First-principles data

[DFT-HSE06] wurtzite GaN (P63mc), Li on Ga's site next to Si on Ga's site, charge +1, spin 1, about C1 symmetry, nucleus: Ga with 4 N at 1.93 to 1.95 Å, 1.95 Å from the atom with the most spin: ⁶⁹Ga quadrupole coupling constant = 13.5 MHz, ηQ = 0.34, Voronoi spin population of the atom = -0.005 electrons, site-projected net spin of s character (PAW sphere) = -0.006 electrons, p contribution to the site's PAW-sphere spin magnetisation = -0.009 electrons, atomic d spin population ρd (PAW sphere) = 0.009 electrons